DFT results

The reaction O-Cu(acac)* + N2H4 → O-Cu(NHNH2)* + Hacac (co-reactant's ligand exchange; following O-H* + Cu(acac)2 → O-Cu(acac)* + Hacac; the grafted Cu is bonded to one O of the surface) on α-cristobalite SiO2(101) with 4.9 single silanols per nm² (1.63 nm² cell) was studied in r2SCAN+rVV10, where its zero-point vibrational energy (ZPVE) correction to the barrier height, measured from the adsorbed state equals -0.09 eV, its ΔZPE of the transition state relative to the separated reactants equals 0.02 eV, its ZPE(adsorbed state before reaction) − ZPE(separated reactants) equals 0.11 eV and its zero-point vibrational energy (ZPVE) correction to the reaction energy between separated reactants and separated products equals 0.02 eV. an O vacancy near the interface of amorphous ZrO2 on amorphous Al2O3 (0.9 Å into the amorphous Al2O3 from interface 1, total charge +2, reaction: H in the O vacancy + H on a nearby anion → the vacancy + H2) was studied in DFT-HSE06 (remark: one path at one site in one model; an end point may not be fully relaxed; may include a change elsewhere in the stack; the products have a lower arrangement; not checked against measurements), where its activation energy for the reverse reaction, E_a,r equals 0.74 eV and its energy change of the reaction (products minus reactants) equals 0.07 eV. Within PBEsol on r2SCAN geometries, a neutral vacant titanium site in TiSi (titanium silicide) (Pnma, #62) (chemical potentials bounded by the elemental phases or spontaneous vacancy formation, competing compounds not considered) (remark: not checked against measurements) is found to have a formation energy in the Ti-rich limit of 3.44 eV and a formation energy in the Si-rich limit of 1.74 eV. Within rev-vdW-DF2, an ordered monolayer of the phosphonic acid C8H19O3P (R-PO(OH)2 → RPO3H* + ½ H2, R = octyl) on bare θ-TaN(0001), ending in Ta (4.48 molecules per nm², 1 per cell) (remark: not checked against measurements; the uncoated surface has a lower, rebuilt form) is found to have a per-molecule reaction energy ΔE_r (from the uncoated surface and gaseous reactant, ΔE_r < 0 favorable) of -3.69 eV and an energy change per unit area on reaction of the gas with the uncoated surface (negative if energy is released) of -16.5 eV/nm². Re_Ti in a-TiB2 (averaged over the different sites) was studied in PBEsol on r2SCAN geometries (remark: not checked against measurements; a learned potential made the glass; some hops differ from the host atom's; sites were chosen for an easy hop of the host's atom), where its impurity–vacancy binding energy with a neighboring V_Ti (positive values mean attraction) equals -0.01 eV and its ΔQ relative to Ti self-diffusion (ΔE_m − E_b, vacancy mechanism, E_b > 0 for attraction) equals 0.62 eV. The beryllium–zirconium complex (Be_{Ga}–Zr_{Ga}) in monoclinic Ga2O3 (charge +1, spin 1/2, on the Ga site with 4 O at a mean 1.84 Å and the Ga site with 6 O at a mean 2.00 Å, about C1 symmetry, nucleus: Ga with 6 O at 1.92 to 2.11 Å, 2.11 Å from the atom with the most spin) was studied in DD-PBE0 on HSE06 geometries, where its ⁶⁹Ga quadrupole coupling constant equals 22.2 MHz and its spin density integrated over the atom's Voronoi cell equals -0.006 electrons. Within DFT-r2SCAN, interstitial Ni at the core of the pure-edge Lomer dislocation with As core atoms in GaAs (gallium arsenide) (F-43m, #216) (Burgers vector 1/2⟨110⟩, line along ⟨110⟩, glide plane (001), core structure: 5/7 ring, one defect per 16.0 Å of line) (remark: this method missed its lab check in Si; the clean dislocation would itself be charged; the crystal between the cell's cores is strongly sheared) is found to have a binding energy to the dislocation in charge state 0 (positive = attractive) of 0.64 eV. Zr in place of one Si atom 0.4 Å below the Sc-terminated ScSi(010) surface (axes c < a < b) was studied in r2SCAN+rVV10 on rescaled rev-vdW-DF2 geometries (remark: the same calculation in rev-vdW-DF2 missed its lab check on pure metals; not fully relaxed), where its substitutional energy of Zr at the Si site (μ_Zr and μ_Si from the pure solids) equals 3.21 eV. Cl migration by the interstitial mechanism in NbN (P-6m2) (at rest Cl takes a site of N and pushes that atom out, in the fastest direction, along [001]) was studied in PBEsol + harmonic transition-state theory on rescaled r2SCAN geometries and vibrations (remark: not checked against measurements; the small cell strains the interstitial, raising its energy; the small cell strains the saddle, raising its energy; a lower path may have been missed; most of the impurity would be trapped at vacancies, so a measured diffusivity would be lower; reaching this path from the most stable site may cost more), where its log10 of the diffusion coefficient in m²/s at 100 °C equals -51.0, its log10 of the diffusion coefficient in m²/s at 400 °C equals -31.3, its log10 of the diffusion coefficient in m²/s at 800 °C equals -22.1, its Arrhenius activation energy E_a of diffusion at 400 °C equals 3.28 eV and its log₁₀ of the diffusivity prefactor in m²/s at 400 °C equals -6.7. Within r2SCAN with a full core hole, an O atom (neighbours Ga at 1.88 Å (which has 5 O), In at 2.06 Å (6 O), In at 2.17 Å (6 O); 3.12 Å from the defect) at an O vacancy (charge 0; the missing O was bonded to 3 Ga; nearest metals Ga at 1.5 Å, Ga at 1.5 Å, Ga at 2.4 Å, Ga at 3.0 Å and Ga at 3.0 Å) in amorphous oxide of In and Ga in the atomic ratio 1:2 (1 eV line broadening, absolute energy scale set by the measured peak of ZnO) (remark: not checked against measurements; a learned potential made the glass) is found to have an O K-edge absorption intensity at the top of peak 1 of 5 (as a cross section) of 0.81 Mb, an O K-edge XANES peak height (absolute cross section, 2nd of 5 peaks) of 0.89 Mb, a photoabsorption cross-section σ at the 3rd of 5 O K-edge peaks of 0.77 Mb, a σ_abs at the 4th of 5 O K-edge maxima of 0.59 Mb and a σ_abs at the 5th of 5 O K-edge maxima of 0.53 Mb. Within DFT-r2SCAN, Sc at the Cu(111)/β-Si3N4(0001) coincidence interface (most stable interstitial configuration, interfacial area of 0.50 nm² per solute, 9:1 surface-cell matching, rotated 0°, strains of -0.3% and -0.3% applied to Si3N4) (remark: not checked against measurements; an idealized interface, with no sites tried inside the Si3N4) is found to have a segregation energy ΔE_seg from a bulk Cu substitutional site (negative if bound) of -1.47 eV. Within rev-vdW-DF2, gaseous Y(C17H29)2(BH4) (C17H29 has SMILES CC(C)(C)c1cc(C(C)(C)C)[c-](C(C)(C)C)c1) (from a hypothetical C2/c polymorph, 2 formula units per primitive cell, isotypic with the Tm analogue) is found to have a total dipole moment of 3.89 D, a mean r(Y–C) of 2.675 Å and a mean r(Y–B) of 2.676 Å. the reaction HCHO* → HCO* + H* on Mo(110) precovered with 8.9 Cl per nm² (1.12 nm² cell) was studied in harmonic transition-state theory on RPBE//rev-vdW-DF2 (remark: the layer rearranges into a higher form than its reference, and a lower one may exist), where its log10 of the reverse rate constant in s⁻¹ at 300 °C, per site at unit coverages equals 7.5. Within PBE0-D3(BJ)/SMD//B3LYP-D4, the breaking of the Si-O bond in Si(OH)F2-OH with H2PO4⁻ as the aqueous etching species (associative attack at 1 molar etchant, with 3 more water molecules included explicitly) (remark: this method missed its lab check) is found to have a ΔG of the reactant complex vs. separated reactants (25 °C) of -18.8 kJ mol⁻¹, a free energy of the Si–O bond-forming transition state TS1 relative to the isolated reactants at 25 °C of 7.4 kJ mol⁻¹, a ΔG of the first intermediate (adduct) vs. separated reactants at 25 °C of -7.5 kJ mol⁻¹, a relative Gibbs energy of TS2 (hydrogen transfer, 25 °C, separated reactants as zero) of 17.6 kJ mol⁻¹, a free energy of intermediate 2 (an adduct) with respect to the isolated reactants at 25 °C of 18.8 kJ mol⁻¹ and a Gibbs free energy change from the isolated reactants to transition state 3 (silicon–oxygen bond scission) at 25 °C of 27.6 kJ mol⁻¹. an O vacancy with added N near the interface of orthorhombic Hf0.5Zr0.5O2(100) on amorphous Al2O3 (0.7 Å into the amorphous Al2O3 from interface 1) was studied in DFT-HSE06 (remark: one site in one model; the passivant doesn't stay bonded at the defect; the defect moves or rebonds away from this site; includes a wider rearrangement of the stack; this method missed its lab check), where its thermodynamic transition level (+4/+2) with respect to the valence band maximum of orthorhombic Hf0.5Zr0.5O2 equals 1.53 eV. the gas-phase reaction Ir(Me-amd)3 + H2O → Ir(OH)(Me-amd)2 + HMe-amd (Me-amd: N,N'-dimethylacetamidinato) was studied in transition-state theory on ωB97M-V//PBE0-D3(BJ) (remark: not checked against measurements; the saddle lies below the separated products; the barrier from the reactants' complex may be much higher), where its lg(k′/s⁻¹) at 200 °C and 100 Pa coreactant partial pressure, pseudo-first-order equals -4.6, its lg(k′/s⁻¹) at 300 °C and 100 Pa coreactant partial pressure, pseudo-first-order equals -3.5 and its lg(k′/s⁻¹) at 400 °C and 100 Pa coreactant partial pressure, pseudo-first-order equals -2.7. Within PBEsol ΔSCF on r2SCAN geometries, the boron–lithium complex (B_{Be}–Li_{Be}) in bromellite (BeO) (charge 0, atom: Li with 4 O at 1.80 to 1.86 Å, part of the defect) (remark: such values missed their lab check, which had only other elements) is found to have a ΔE_B(Li 1s) relative to Li_Be (q = -1) of 0.78 eV. Within r2SCAN on HSE06 geometries, the beryllium–vacancy complex (Be_{Ga}–Va_{N}) in GaN (gallium nitride) (charge +1, spin 1/2, about C3v symmetry, nucleus: N with 1 Be at 1.71 Å and 3 Ga at 1.94 to 1.97 Å, 3.3 Å from the atom with the most spin, mean of 3 alike) (remark: this charge is never the stable one; in a test radical the isotropic part was over 25% off the all-electron value) is found to have a ¹⁴N isotropic hyperfine coupling constant of 1.67 MHz and a ¹⁴N dipolar HFCC A_dip (A∥ = A_iso + 2A_dip) of 0.43 MHz. The etch reaction InF3(s) + THF(g) → InF3(THF)(g) of InF3 (bulk) (R-3c) was studied in RPBE//r2SCAN+rVV10 (remark: only r2SCAN+rVV10 has a lab check's verdict), where its overall energy of reaction per atom etched equals 1.08 eV. The etch step (*N)2(*NH)Si(NH2) + HCl(g) → (*N)2(*NH)SiCl + NH3(g) (HCl replacing NH2) on amorphous Si3N4 slab bearing 4.3 NH2 and 4.3 NH per square nanometer of surface (Si site, reactant r(Si-N) = 1.71, 1.71, 1.81, 1.85 Å, rupture of the 1.71 Å bond, A_cell = 1.16 nm²) was studied in rev-vdW-DF2//r2SCAN+rVV10 (remark: not checked against measurements; a proton is already shared or passed in the adsorbed state; one patch of a glass that a learned potential made; one site of one small amorphous model; the surface is metastable, as it has a lower form), where its reactant adsorption energy (negative if bound) equals -1.13 eV. Arsenic-site silicon in Al8SbAs7 (F-43m, #216) (ordered alloy, Wyckoff 4b, NN: 4 Al, d_avg = 2.48 Å, growth limit of lowest defect formation energy, Δμ(Si) = 0 eV, Δμ(As) = -1.25 eV vs. elements) was studied in r2SCAN with HSE06 band edges + a hydrogenic model with r2SCAN's band mass (remark: not checked against measurements), where its E_form at the VBM (q = 0) equals 1.44 eV. a shorted capacitor of tetragonal (P42/nmc) HfO2 (100) between Ta-ended TaN(111) electrodes (8 cation planes thick, clamped to the polar phase's lattice, pseudocubic indices, fourfold axis in the plane along the polar phase's long axis, rock-salt TaN strained to fit the film, abrupt single-domain model) was studied in r2SCAN+rVV10 (remark: not checked against measurements; an electrode reconstructed), where its zero-field P_z of the mid-film structure (cubic fluorite reference) equals 2.7 μC cm⁻², its electric displacement field (D) at the film midplane equals 2.7 μC cm⁻² and its mid-film ε_⊥ (vs. bulk clamped to the film's in-plane lattice) equals 0.1 %. The gallium–tantalum complex (Ga_{Sn}–Ta_{Sn}) in tetragonal rutile SnO2 (charge +1, spin 1/2, about Cs symmetry, nucleus: O with 1 Ga at 2.16 Å and 2 Sn at 2.19 to 2.21 Å, with the most spin) was studied in DFT-HSE06, where its ¹⁷O HFC principal value A_ii (lowest in magnitude) equals 78.5 MHz, its ¹⁷O HFC principal value A_ii (second largest in magnitude) equals 79.3 MHz, its largest-magnitude principal value of the ¹⁷O hyperfine tensor equals -317 MHz and its core contribution to the ¹⁷O Fermi contact term equals 114 MHz. Within optB86b-vdW on r2SCAN geometries, an interstitial tantalum atom in W2C (tungsten carbide) (P-31m, #162) (remark: not checked against measurements; it pushes an atom of W off its site) is found to have an E_sol(Ta) vs. bulk Ta of 5.14 eV. Within DFT (LDA), polar orthorhombic (Pca21) HfO2 with Y on 6.25% of the cation sites and compensating vacancies on 1.56% of the O sites (clamped to the polar phase's (001) plane at +1% biaxial strain, in its own lowest orientation, one quasi-random Hf30Y2O63 cell) (remark: not checked against measurements) is found to have a theoretical band gap (counting any defect levels) of 3.41 eV. Within r2SCAN+rVV10//rev-vdW-DF2, the reaction Rh(MeCp)(chd)(g) + 53/2 N2O(g) → Rh(s) + 12 CO2(g) + 5 H2(g) + 53/2 N2(g) + 5/2 H2O(g) (chd: 1,3-cyclohexadiene) (remark: this method missed its lab check, putting depositions too far uphill) is found to have a ΔE_el for the reaction of -63.56 eV, a free energy of reaction, ΔG_r, at 200 °C and a partial pressure of 1 bar for each gas of -78.32 eV, a free energy of reaction, ΔG_r, at 300 °C and a partial pressure of 1 bar for each gas of -80.97 eV and a free energy of reaction, ΔG_r, at 400 °C and a partial pressure of 1 bar for each gas of -83.67 eV. Within DD-r2SCAN, Bi on B's site in cubic BAs (F-43m) (net spin 0 μB at charge +2 and 1 μB at charge +1) (remark: such values missed their lab check) is found to have an energy released on relaxing charge state +2 from the equilibrium geometry of charge state +1 to its own of 0.09 eV, a HR factor, q = +2, starting at the q = +1 geometry of 2.5, an accepting-mode phonon energy ħΩ for charge state +2, along the +2/+1 configuration coordinate of 34 meV, an energy released on relaxing charge state +1 from the equilibrium geometry of charge state +2 to its own of 0.09 eV, a HR factor, q = +1, starting at the q = +2 geometry of 2.6 and an accepting-mode phonon energy ħΩ for charge state +1, along the +2/+1 configuration coordinate of 33 meV. Within optB88-vdW//rev-vdW-DF2, AlH3(N(CH3)3) adsorbed on Al-terminated Al3Ti(110) precovered with 10.0 Cl per nm² (supercell area of 1.4 nm²) (remark: the same calculation in rev-vdW-DF2 missed its lab check on clean surfaces; the surface itself rearranges; an adsorbed state may be short-lived; it may split as it lands; the layer has a lower arrangement that the search missed; may include a further rebuilding of the surface) is found to have an adsorption energy E_ads (negative = bound) of -1.52 eV and an E_ads − E_ads(clean surface), positive if weaker of -0.14 eV. Within ωB97X-D3(BJ), the gas-phase oxidative addition Ir(MeCp) + GeH4 → IrH(GeH3)(MeCp) is found to have a q(Ir) (Hirshfeld, reactant 1) of 0.03 e, a length of the reacting Ge–H bond in the second reactant of 1.53 Å, a Mayer bond order of the reacting Ge-H bond in the second reactant of 0.96 and a Hirshfeld (stockholder) charge of germanium in the second reactant of 0.24 e. B on Al's site next to Ge on Al's site in wurtzite AlN (P63mc) (charge 0, spin 1/2, about C1 symmetry, nucleus: Ge with 4 N at 1.95 to 2.08 Å, part of the defect and with the most spin) was studied in r2SCAN on HSE06 geometries (remark: this charge is never the stable one), where its e²qQ/h of ⁷³Ge equals 25.2 MHz and its spin density integrated over the atom's Voronoi cell equals 0.288 electrons. Within r2SCAN molecular dynamics, the recoil ejection of HfCl2 from the surface of hydroxylated monoclinic HfO2(-111) surface (terminal OH 2.3 nm⁻², bridging OH 2.3 nm⁻²) after OH-to-Cl substitution of 3.1 nm⁻² (HfCl2 incl. shared ligands, outward surface-normal kick, 5 Hf-O, 3 Cl-Hf surface bonds, Hf 1.83 Å below the top atom, 1.31 nm² cell, 0 K) (remark: not checked against measurements; may be off, as the trajectory didn't conserve energy well; the threshold for a recoil of one of its atoms alone could be quite different) is found to have a critical recoil energy for the Hf to be ejected as HfCl2O of 17.9 eV. CH3C(CH2)CH2 adsorbed on Hf/N-terminated HfN(100) was studied in rev-vdW-DF2, where its minimum adsorbate–surface C–Hf distance equals 2.49 Å and its longest intra-adsorbate C-C bond length equals 1.51 Å.